{"compound": "monoclinic Ti2GeSi3", "space_group": "C2, No. 5", "method": "SG4", "density of states within about 0.2 eV of the Fermi level [states/eV per atom]": 0.376}
{"compound": "W2Nb", "space_group": "Cmmm", "system": "on the lattice of W2Mo", "method": "PBEsol", "density of states within about 0.2 eV of the Fermi level [states/eV per atom]": 0.427, "Drude plasma energy (mean over directions) [eV]": 7.976, "resistivity times mean free path, ρλ (mean over directions) [10⁻¹⁶ Ω m²]": 7.521}
{"compound": "orthorhombic SrMg2Au", "space_group": "Cmcm, No. 63", "method": "r2SCAN", "density of states within about 0.2 eV of the Fermi level [states/eV per atom]": 0.542, "shear modulus (Hill average) [GPa]": 22.33, "Young's modulus (Hill average) [GPa]": 56.05, "Poisson's ratio (Hill average)": 0.255, "longitudinal speed of sound in a polycrystal [km/s]": 3.586, "transverse speed of sound in a polycrystal [km/s]": 2.057}
{"compound": "tetragonal BaAg2Si2", "space_group": "I4/mmm, No. 139", "system": "on the lattice of BaAg2Ge2", "method": "r²SCAN-L", "density of states within about 0.2 eV of the Fermi level [states/eV per atom]": 0.373}